## adsorbed CO on Rh(211) with preadsorbed O at 7.5 atoms/nm², 1.07 nm² of surface per periodic cell
optB88-vdW//rev-vdW-DF2 results
remark: the same calculation in rev-vdW-DF2 missed its lab check on clean surfaces
adsorption energy E_ads (negative = bound): -1.60 eV
adsorption energy relative to that on the clean surface (positive = destabilized): 0.51 eV

## wurtzite ZnO in P63mc, copper on the zinc site (CuZn), Δμ_i = 0 for all elements, relative to the elemental phases
rev-vdW-DF2 with HSE06 band edges results
remark: not checked against measurements
defect formation energy at mid-gap: 2.62 eV
preferred defect charge q with the electron chemical potential at mid-gap: 0.00 e

## the gas-phase dissociation Mo(O)HCl⁻ → MoOCl + H⁻
ωB97M-V//ωB97X-D3(BJ) results
remark: not checked against measurements
dissociation energy at 0 K: 3.97 eV

## electron-impact ion-pair formation from gas-phase MoI2 giving MoI⁺ and I⁻
r2SCAN-D4//ωB97X-D3(BJ) results
remark: not checked against measurements
thermochemical threshold at 0 K: 7.45 eV